amorphous SiO2 with 4.1 OH per nm², reaction O-H* + HfCl4 → O-HfCl3* + HCl at a full inhibitor layer of 1,2,4-triazole (bound by triazole + OH* → C2H2N3* + H2O; 3.4 per nm²), less one molecule per cell,, 1.45 nm² cell by r2SCAN+rVV10 (remark: not checked against measurements; one patch of a glass that a learned potential made; the slab has a lower form) → ETS relative to the separated reactants -0.96 eV, ΔE‡ (from the adsorbed state) 0.72 eV, ΔE‡ shift of the TS level by the inhibitor (inhibited − uninhibited, best site on each) -0.23 eV, ΔEr for forming the adsorbed products from the non-interacting reactants -1.52 eV, E(separated products) − E(separated reactants) -1.07 eV